Computed values

When CaInSe2 (P4/mmm) is calculated with r²SCAN, the θD from the mean sound velocity is 241.3 K.
When VCuAl2 (P4/mmm) is calculated with HISS, the θD from the mean sound velocity is 590.7 K.
We ran SG4 on BaAu (P63/mmc) and found that its θD from the mean sound velocity is 143.4 K.
We ran PET-OMAD-S (machine-learned potential) on GeSi5 (Cmc21) and found that its θD from the mean sound velocity is 468.2 K.